DFT results

Formula & Space group & Functional & Remark & Result \\
\hline
chalcopyrite zinc germanium arsenide & I$\bar{4}$2d, #122 & r2SCAN + spin-orbit coupling & The undoped crystal's own electrons and holes change the coefficient by 10 μV/K or more up to 10¹⁹ per cm³ at 900 K, and the second set's often at heavier doping and lower temperature too. Those values hang on the gap, and on giving electrons and holes the same relaxation time. r2SCAN usually makes a gap too narrow. HSE06 gives these bands a gap of 0.96 eV & undoped Seebeck coefficient (300 K) -671 μV/K; undoped Seebeck coefficient (600 K) -337 μV/K; undoped Seebeck coefficient (900 K) -232 μV/K \\
ZnAlSbTe & R3m & r2SCAN + spin-orbit coupling & - & undoped Seebeck coefficient (900 K) -291 μV/K \\
monoclinic zirconium pentatelluride (ZrTe$_{5}$) & Cm, #8 & r2SCAN + spin-orbit coupling & The undoped crystal's own electrons and holes change the coefficient by 10 μV/K or more up to 10¹⁸ per cm³ at 300 K, up to 10¹⁹ at 600 K and up to 10²⁰ at 900 K, and the second set's often at heavier doping and lower temperature too. Those values hang on the gap, and on giving electrons and holes the same relaxation time. r2SCAN usually makes a gap too narrow. HSE06 gives these bands a gap of 0.29 eV & undoped Seebeck coefficient (third, 300 K) -105 μV/K; undoped Seebeck coefficient (third, 600 K) -81 μV/K; undoped Seebeck coefficient (third, 900 K) -48 μV/K \\
rhombohedral ScInS$_{2}$ & R3m, #160 & r2SCAN + spin-orbit coupling & The undoped crystal's own electrons and holes change the coefficient by 10 μV/K or more up to 10¹⁸ per cm³ at 600 K and up to 10¹⁹ at 900 K, and the second set's often at heavier doping and lower temperature too. Those values hang on the gap, and on giving electrons and holes the same relaxation time. r2SCAN usually makes a gap too narrow. HSE06 gives these bands a gap of 0.88 eV & undoped Seebeck coefficient (a, 300 K) -387 μV/K; undoped Seebeck coefficient (a, 600 K) -232 μV/K; undoped Seebeck coefficient (a, 900 K) -165 μV/K; undoped Seebeck coefficient (c, 300 K) 375 μV/K; undoped Seebeck coefficient (c, 600 K) 240 μV/K; undoped Seebeck coefficient (c, 900 K) 210 μV/K \\
orthorhombic Ag$_{5}$PTe$_{2}$S$_{4}$ & Amm2, #38 & r2SCAN + spin-orbit coupling & The undoped crystal's own electrons and holes change the coefficient by 10 μV/K or more up to 10²⁰ per cm³ at 300 K, up to 10²¹ at 600 K and up to 10²¹ at 900 K, and the second set's often at heavier doping and lower temperature too. Those values, of which some even have their sign reversed, hang on the overlap, and on giving electrons and holes the same relaxation time. r2SCAN can close a real gap. HSE06 gives these bands a gap of 0.16 eV & undoped Seebeck coefficient (300 K) -133 μV/K; undoped Seebeck coefficient (600 K) -92 μV/K; undoped Seebeck coefficient (900 K) -60 μV/K \\
tetragonal ordered Sn$_{0.25}$Ge$_{0.5}$Si$_{0.25}$ & I$\bar{4}$2d, #122 & HSE06 + spin-orbit coupling & - & undoped Seebeck coefficient (a, 600 K) -325 μV/K; undoped Seebeck coefficient (a, 900 K) -223 μV/K; undoped Seebeck coefficient (c, 600 K) -31 μV/K; undoped Seebeck coefficient (c, 900 K) -48 μV/K \\
cubic CsPbCl3 & Pm-3m & r2SCAN + spin-orbit coupling & - & undoped Seebeck coefficient (600 K) 67 μV/K; undoped Seebeck coefficient (900 K) 48 μV/K \\
KPd2O3 & R-3m & HSE06 + spin-orbit coupling & - & undoped Seebeck coefficient (a, 900 K) 234 μV/K; undoped Seebeck coefficient (c, 900 K) -812 μV/K \\
triclinic Cu$_{2}$ZnSnSeS$_{3}$ & P1, #1 & HSE06 + spin-orbit coupling & - & undoped Seebeck coefficient (best conducting, 600 K) -444 μV/K; undoped Seebeck coefficient (best conducting, 900 K) -291 μV/K; undoped Seebeck coefficient (second, 600 K) -667 μV/K; undoped Seebeck coefficient (second, 900 K) -396 μV/K; undoped Seebeck coefficient (third, 600 K) -621 μV/K; undoped Seebeck coefficient (third, 900 K) -346 μV/K \\
Bi2GeSe4 & R3m & HSE06 + spin-orbit coupling & - & undoped Seebeck coefficient (300 K) 57 μV/K; undoped Seebeck coefficient (600 K) 28 μV/K; undoped Seebeck coefficient (900 K) 2 μV/K \\
orthorhombic TiNiGe & Pnma, #62 & HSE06 + spin-orbit coupling & - & undoped Seebeck coefficient (a, 300 K) 11 μV/K; undoped Seebeck coefficient (a, 600 K) 9 μV/K; undoped Seebeck coefficient (a, 900 K) -13 μV/K; undoped Seebeck coefficient (b, 300 K) -33 μV/K; undoped Seebeck coefficient (b, 600 K) -23 μV/K; undoped Seebeck coefficient (b, 900 K) -13 μV/K \\
zinc-blende ZnTe & - & r2SCAN + spin-orbit coupling & - & undoped Seebeck coefficient (900 K) -515 μV/K \\